Compound	Symmetry	System	Functional	Remark	Result
GeH4 on the (101) face of low-cristobalite SiO2 bearing 4.9 single silanol groups per nm²	-	molecular adsorption, coverage 0.61 nm⁻²	RPBE-D3//r²SCAN+rVV10	the same calculation in r2SCAN+rVV10 missed its lab check	E_ads (negative for stable adsorption) -0.19 eV
gaseous Ir(PH3)	-	name: (phosphine)iridium	ωB97M-V//ωB97X-D3(BJ)	-	Ir 5d character of the orbital vacated on vertical ionization 51 %; Ir 6s character of the orbital vacated on vertical ionization 42 %; P 3p character of the orbital vacated on vertical ionization 5 %; root-mean-square orbital radius r_rms of the electron removed by vertical ionization 1.5 Å
C-type yttria	-	interstitial As atom	G0W0@r²SCAN + r²SCAN relaxation energies	a lower state may be missing; the host's gap may be too narrow; not converged with the cell's size; not checked against measurements	E(+1/−1) - E_VBM 3.85 eV; E(−1/−3) - E_VBM 4.34 eV
In-Zn-O in the amorphous phase (In:Zn at. ratio 1:1)	-	O atom (neighbours Zn at 2.04 Å (which has 4 O), In at 2.07 Å (5 O), In at 2.14 Å (5 O), In at 2.28 Å (6 O)), sample 3, generated by quenching, no defect introduced, smeared by 1 eV, energy axis anchored to the peak position measured for ZnO	LAK with a full core hole on r²SCAN geometries	such values missed their lab check; a learned potential made the glass	O K-edge XANES onset energy at σ = 0.25 Mb 531.72 eV; centre of gravity of the oxygen K-edge X-ray absorption spectrum over 528–548 eV 538.22 eV; location of the 1st of 2 maxima in the O K-edge absorption cross-section 534.2 eV; E_peak (O K-edge XAS, 2nd of 2 peaks) 538.2 eV
V_O near the a-Al2O3/a-InGaZnO4 interface	-	site in the amorphous Al2O3 film, 1.4 Å off interface 2, CN = 3 (Al)	TASK	one site in one model; one charge is only metastable; a nearby site is lower; a lower state of another sort isn't counted; not converged with the cell's size; a lower structure may be missing; the same calculation in HSE06 missed its lab check	(+2/+1) charge transition level above the VBM of amorphous InGaZnO4 3.84 eV; (+2/0) charge transition level above the VBM of amorphous InGaZnO4 2.77 eV
methylated silica glass (SiCOH) with three Si atoms per methyl group (simulation cell Si30C10O55H30)	-	reaction Si-O + NH3 → Si-NH2 + H-O of one molecule with one Si-O bond, mean value for 3 representative bonds	r²SCAN on r²SCAN+rVV10 geometries	the same calculation in r2SCAN+rVV10 missed its lab check on reaction energies; the glass is a bond-switching model	reaction energy relative to the gas-phase molecule and the pristine glass (negative = exothermic) 1.27 eV
the reaction COOH* → COH* + O* on Mo(321)	-	-	RPBE//rev-vdW-DF2	-	intrinsic activation energy of the surface step, from the adsorbed reactant 0.95 eV
bare, unpassivated amorphous InGaZnO4	-	In atom (bonded to 3 N, and to 2 O of the surface) of intact adsorbed In(NMe2)3, adsorbate coverage of 0.86 per nm²	PBEsol ΔSCF on r²SCAN+rVV10 geometries	its lab check passed, but had no case like this; one small patch, and a learned potential made the glass; its calibration, in a metal, may not carry over	indium 3d5/2 ionisation energy referred to the adsorbate-free surface's vacuum level after calibration against a single measured line 450.50 eV
GaN:Mg,O (layered hexagonal, planarity enforced, Mg = 8.33% of cations, O = 8.33% of anions)	-	stress-free, Ga44Mg4N44O4 SQS supercell, one configuration	DFT-r2SCAN	not checked against measurements	energy difference from the wurtzite phase, E − E_wurtzite 419.5 meV per formula unit
beta-silicon nitride	P6_3/m, no. 176	native N interstitial, net spin moment: 1 μB for charge +2, 0 μB for charge +1	DFT-HSE06	from an extrapolated curve; such values missed their lab check	relaxation energy in charge state +2, from the equilibrium geometry of charge state +1 1.33 eV; HR factor, q = +2, starting at the q = +1 geometry 31
surface-bound NH on the (211) facet of iridium	-	in-plane cell area 1.09 nm²	optB88-vdW//rev-vdW-DF2	-	ΔEf per adsorbate at 14.6 nm^-2 vs. NH3(g) and H2(g), mean 0.69 eV; ΔEf per adsorbate at 16.4 nm^-2 vs. NH3(g) and H2(g), mean 0.81 eV
hexafluoroacetylacetone (enol) adsorbed on bare monoclinic WO3(001)	-	molecular adsorption, coverage 0.92 nm⁻²	rev-vdW-DF2//r²SCAN+rVV10	not checked against measurements	E_ads (negative for stable adsorption) -0.74 eV
Σ19 (331)[1-10] symmetric tilt grain boundary in fcc Al	-	-	DFT-PBEsol	not checked against measurements	work of separation 1.75 J/m2
hydroxylated m-HfO2(-111) (2.3 nm⁻² terminal OH, 2.3 nm⁻² bridging OH) with 0.8 nm⁻² adsorbed HCl	-	removal of one surface atom as H2O(g), surface area of 1.31 nm² per cell	r²SCAN+rVV10	not checked against measurements; an upper bound	energy cost of removal at the easiest site found, with any ligands abstracted from the surface 1.49 eV
Si3H8_ad → SiH3SiHSiH3_ad + H_ad on TiSi2(021) (C49 phase, Si termination, axes b > c > a)	-	-	r²SCAN+rVV10//rev-vdW-DF2	the same calculation in rev-vdW-DF2 missed its lab check; further bonds break past the saddle; the top lies below the separated reactants or products	transition-state level on the energy profile, with the gas-phase reactant as zero -1.11 eV
ruthenium	P6_3/mmc, no. 194	Co substitutional	RPBE + defect scattering theory	it's magnetic in only some functionals	isotropic average of the dilute-limit defect resistivity per at.% 1.04 μΩ cm per at.%